First-principles data

[r2SCAN] Pb5Se4Te [I4/mmm], neutral He interstitial, 30-atom cell: largest host-atom relaxation distance = 0.192 Å
[r2SCAN] La2MgPd2 [P4/mbm], neutral He_i center, supercell size: 30 atoms: largest host-atom relaxation distance = 0.343 Å
[r2SCAN] Na6CdGe2 [C2/m], neutral Ge vacancy, 36-atom cell: largest host-atom relaxation distance = 0.465 Å
[r2SCAN] hcp Ba [P63/mmc], neutral Ne interstitial, 36-atom cell: largest host-atom relaxation distance = 0.177 Å
[r2SCAN] In7Rh4Y3 [P-1], neutral In_i center, supercell size: 28 atoms: largest host-atom relaxation distance = 0.676 Å
[PBEsol] FGdS [P4/nmm], neutral Li_i center, supercell size: 24 atoms: largest host-atom relaxation distance = 0.086 Å
[r2SCAN] Ba2MgO6Se [Fm-3m], neutral H_i center, supercell size: 40 atoms: largest host-atom relaxation distance = 0.346 Å
[r2SCAN] As3Ga3InSb [Amm2], neutral Cu_i center, supercell size: 32 atoms: largest host-atom relaxation distance = 0.088 Å
[r2SCAN] As4In6NP [Pm], neutral As_i center, supercell size: 24 atoms: largest host-atom relaxation distance = 1.014 Å
[r2SCAN] CdS7SeZn7 [Pm], neutral Cd_i center, supercell size: 32 atoms: largest host-atom relaxation distance = 0.387 Å
[r2SCAN] Al2Mo [Cmcm], neutral O_i center, supercell size: 36 atoms: largest host-atom relaxation distance = 0.149 Å
[PBEsol] BaLaAuTe3 [P21/m], neutral Au-on-Te antisite (next to 1 Au), 24-atom cell: largest host-atom relaxation distance = 0.760 Å
[PBEsol] AgBr3Rb [I4/m], neutral O_i center, supercell size: 30 atoms: largest host-atom relaxation distance = 0.872 Å
[r2SCAN] LaCoC [P42/mmc], neutral H interstitial, 24-atom cell: largest host-atom relaxation distance = 0.175 Å
[r2SCAN] Cs2Pb2STe2 [C2/m], neutral Pb vacancy, 28-atom cell: largest host-atom relaxation distance = 0.416 Å
[PBEsol] Ti6Co5 [Cmmm], neutral H interstitial, 33-atom cell: largest host-atom relaxation distance = 0.044 Å